First-principles data

Within r²SCAN+rVV10, the tetragonal Sr4CaS5 (100) surface (space group #139) (slab thickness = 6.3 Å) is found to have an electron affinity (EA) of 2.26 eV.
Within DFT-PBEsol, the tetragonal ZrNb4Mn5 (110) surface (space group #123) (slab thickness = 8.6 Å) is found to have a net magnetization of 0.36 μB per atom.
the hexagonal Sc3Ru2IrAl3 (10-10) surface (space group #189) (slab thickness = 11.7 Å) was studied in DFT-HSE06, where its work function Φ equals 3.44 eV.
Within DFT-PBEsol, the (101) surface of NaReO4 (space group I41/a) (9.8 Å film) is found to have an electron affinity (EA) of 3.42 eV.
Within DFT-HSE06, a neutral La vacancy (V_La) in tetragonal La2CoPdC (space group #123) (30 atoms/cell) is found to have an average DOS within approximately ±0.4 eV of the Fermi level of 0.416 states/eV per atom.
A neutral Ag vacancy (V_Ag) in tetragonal AgAl2Te4 (space group #111) (28 atoms/cell) was studied in DFT-r2SCAN, where its average DOS within approximately ±0.4 eV of the Fermi level equals 0.206 states/eV per atom.
Fe substituting for Ga in Nb2GaC MAX phase (space group P63/mmc) (12.5% Fe) was studied in DFT-r2SCAN, where its average DOS within approximately ±0.4 eV of the Fermi level equals 0.379 states/eV per atom, its spin polarisation in the vicinity of the Fermi level equals 1.75 % and its largest on-site spin moment equals 2.969 μ_B.
SrCo2PAs (space group I4mm) was studied in MACE-MPA-0 (machine-learned potential), where its average volume per atom equals 17.5 Å³ per atom.
Cu2Au7 (space group P-31m) was studied in rMS-RPBEl, where its average DOS within approximately ±0.4 eV of the Fermi level equals 0.266 states/eV per atom.
A freestanding sheet of orthorhombic SnTeS4 (space group #31) (4-layer stack) was studied in TASK, where its mh* (harmonic average over directions) equals 0.608 m0.
orthorhombic Mn2Fe4CoNi5 (space group #25) was studied in PET-OMat-S (machine-learned potential), where its formation energy from the elements equals -0.02 eV atom⁻¹.
Within optB88-vdW, the rhombohedral Y4Ir2Pd (10-11) surface (space group #166) (slab thickness = 4.1 Å) is found to have a calculated E_gap of 0.00 eV.